Calculated properties

orthorhombic calcium zirconate, calcium-site dysprosium (Dy_Ca) by r²SCAN with HSE06 band edges (remark: further charges may be stable) => unpaired electron count excluding 4f shells at charge +1 0.00, unpaired electron count excluding 4f shells at charge 0 1
VCu₂RbS₄ (No. 40), vanadium-site molybdenum (Mo_V) by r²SCAN with HSE06 band edges (remark: further charges may be stable) => number of unpaired electrons (q = +1) 0.00, number of unpaired electrons (q = 0) 1
Sb₄P₆Se₁₈ (No. 14), selenium-site vacancy (V_Se), site 4e at 0.13 0.15 0.06, in the growth that favours it most by r²SCAN+rVV10 with HSE06 band edges => defect formation energy at mid-gap 0.58 eV
(001)-oriented C₂₂H₁₈CuN₁₀O₁₄S₄ surface (No. 2), H (out of COH) termination above a half-occupied layer of C, H (out of NH), NH, a half-occupied layer of C, N (out of ON), H, H (out of OH) and H, from the bulk band edges by HSE => electron affinity (EA) 4.16 eV